Computed values

monoclinic Y3Zn2Al4 in C2/m, monoclinic by DFT (r2SCAN) → reflectivity (450 nm) 49 %, reflectivity (550 nm) 42 %, reflectivity (633 nm) 45 %, reflectivity (650 nm) 47 %
tetragonal HfTiAs in I4/mmm, tetragonal by DFT (r2SCAN) → reflectivity (450 nm) 48 %, reflectivity (550 nm) 49 %, reflectivity (633 nm) 54 %, reflectivity (650 nm) 55 %
trigonal FeRh2O6 in P-31m, trigonal by r²SCAN+U → reflectivity (450 nm) 26 %, reflectivity (550 nm) 28 %, reflectivity (633 nm) 29 %, reflectivity (650 nm) 29 %
tetragonal Ti3P in I-4, tetragonal by DFT (r2SCAN) → reflectivity (450 nm) 49 %, reflectivity (550 nm) 55 %, reflectivity (633 nm) 56 %, reflectivity (650 nm) 57 %
tetragonal Ti2WGe2 in P4/mbm, tetragonal by DFT (r2SCAN) → reflectivity (450 nm) 47 %, reflectivity (550 nm) 48 %, reflectivity (633 nm) 50 %, reflectivity (650 nm) 50 %
cubic YIrCu4 in F-43m, cubic by DFT (r2SCAN) → reflectivity (450 nm) 62 %, reflectivity (550 nm) 58 %, reflectivity (633 nm) 51 %, reflectivity (650 nm) 56 %
Mg8ZnIn2 in Immm by DFT (r2SCAN) → reflectivity (450 nm) 83 %, reflectivity (550 nm) 81 %, reflectivity (633 nm) 79 %, reflectivity (650 nm) 79 %
monoclinic Rh4InSb3 in Pm, monoclinic by DFT (r2SCAN) → reflectivity (450 nm) 47 %, reflectivity (550 nm) 51 %, reflectivity (633 nm) 54 %, reflectivity (650 nm) 54 %
tetragonal LaHfGe in I4/mmm, tetragonal by DFT (r2SCAN) → reflectivity (450 nm) 43 %, reflectivity (550 nm) 47 %, reflectivity (633 nm) 47 %, reflectivity (650 nm) 47 %
tetragonal SrPdGaSi2 in I-4m2, tetragonal by DFT (r2SCAN) → reflectivity (450 nm) 50 %, reflectivity (550 nm) 49 %, reflectivity (633 nm) 47 %, reflectivity (650 nm) 46 %
orthorhombic VCoB3 in Cmcm, orthorhombic by DFT (r2SCAN) → reflectivity (450 nm) 53 %, reflectivity (550 nm) 51 %, reflectivity (633 nm) 55 %, reflectivity (650 nm) 56 %
tetragonal HfGeS in P4/nmm, tetragonal by DFT (r2SCAN) → reflectivity (450 nm) 44 %, reflectivity (550 nm) 43 %, reflectivity (633 nm) 42 %, reflectivity (650 nm) 41 %